Computed values

According to PBEsol ΔSCF on r2SCAN geometries, an O vacancy paired with a F-on-O substitution in zircon (ZrSiO₄) (charge -1, atom: Zr with 6 O at 2.12 to 2.30 Å and 1 F at 2.28 Å, 2.3 Å from the defect) (remark: such values missed their lab check, which had only other elements; less sure, as charge may have moved towards the hole) has a Zr 3d binding energy shift with respect to the pristine bulk of -1.39 eV.

According to r2SCAN ΔSCF on HSE06 geometries, a Zr atom (bonded to 6 O at 2.13 to 2.74 Å; 1.7 Å from the defect's centre; 3.8 Å into the orthorhombic Hf0.5Zr0.5O2 from the interface) at an O vacancy (charge -2; 3.0 Å into the orthorhombic Hf0.5Zr0.5O2 from the interface) in a stack of o-Hf₀.₅Zr₀.₅O₂(100) on a-SiO₂ (remark: atoms' shifts narrowly missed their lab check; one small model of the interface; the alloy is an ordered stand-in) has a Zr 3d binding-energy shift relative to the defect-free orthorhombic Hf₀.₅Zr₀.₅O₂ mean line of -2.21 eV.

At the HSE06 ΔSCF level, a Zr atom (bonded to 6 O at 2.07 to 2.61 Å; 2.2 Å from the defect's centre; 1.6 Å into the amorphous ZrO2 from the interface) at an O vacancy (charge +1; spin moment 1 μB; 1.8 Å into the amorphous ZrO2 from the interface) in a stack of amorphous ZrO₂/amorphous Al₂O₃ heterostructure (remark: atoms' shifts narrowly missed their lab check; one small model of the interface; the mean of any spin-split line) shows a Zr 3d core-level shift with respect to the mean binding energy in the interior of a-ZrO₂ without the defect of -1.04 eV.

At the HSE06 ΔSCF on r2SCAN geometries level, a Zr-on-Al substitution paired with a Zr-on-Al substitution in wurtzite AlN (charge -2, atom: Zr with 5 N at 2.14 to 2.73 Å and 1 Zr at 2.74 Å, part of the defect) (remark: such values missed their lab check, which had only other elements; less sure, as charge may have moved towards the hole) shows a Zr 3d core-level binding energy shift relative to substitutional Zr on the Al site in charge state +1 of -4.84 eV.

According to PBEsol ΔSCF on r2SCAN geometries, a Zr-on-In substitution paired with a Zn-on-In substitution in c-In₂O₃ (charge 0, on the In site with 6 O at 2.18 Å and the In site with 6 O at 2.13 to 2.23 Å, atom: Zr with 6 O at 2.04 to 2.21 Å, part of the defect) (remark: such values missed their lab check, which had only other elements) has a Zr 3d core-level binding energy shift relative to substitutional Zr on the In site in charge state +1 of -0.45 eV.

At the r2SCAN ΔSCF level, a La-on-Hf substitution paired with a F-on-O substitution in ordered Hf₀.₅Zr₀.₅O₂ (Pc, No. 7) (polar orthorhombic phase, Hf and Zr in alternate (001) planes, charge -2, on the O site with 2 Zr at 2.04 to 2.16 Å and 1 Hf at 2.13 Å, atom: Zr with 6 O at 2.10 to 2.54 Å and 1 F at 2.17 Å, 2.2 Å from the defect) (remark: such values missed their lab check, which had only other elements) shows a Zr 3d binding energy shift with respect to the pristine bulk of -1.96 eV, an initial-state term of ΔEB(Zr 3d) (defective minus perfect crystal) of -1.04 eV and a screening contribution to the Zr 3d binding-energy shift with respect to the pristine crystal of -0.92 eV.